We ran DFT (r2SCAN) on the (1 1 0) face of Al$_{2}$CuIr (space group No. 67) (thickness t = 6.4 Å) and found that its work function is 4.83 eV. We ran DFT (LDA) on a (101)-oriented slab of YMg$_{5}$ (approximately 13 Å in thickness, {301}-oriented with respect to the parent tetragonal axes) and found that its work function is 3.71 eV. When the (1 1 0) face of Au$_{4}$Y (space group No. 12) (thickness t = 10.6 Å) is calculated with DFT (LDA), the work function is 4.94 eV. When the (1 0 1) face of Pt$_{3}$Mg$_{5}$ (space group No. 140) (thickness t = 4.7 Å) is calculated with DFT (LDA), the work function is 3.54 eV. When the (1 1 0) face of AuNiPd$_{2}$ (space group No. 123) (thickness t = 3.9 Å) is calculated with DFT-PBEsol, the work function is 5.30 eV. When the (100) surface of Ca2Cu2Ga (space group C2/c) (13.7 Å film) is calculated with DFT (r2SCAN), the work function is 2.53 eV. When the (10-11) surface of AuAg4 (space group R-3m) (7.4 Å film) is calculated with DFT (r2SCAN), the work function is 4.29 eV. We ran r²SCAN+SOC on the (11-20) surface of Sc2In2S (space group R-3m) (8.7 Å film) and found that its work function is 3.13 eV.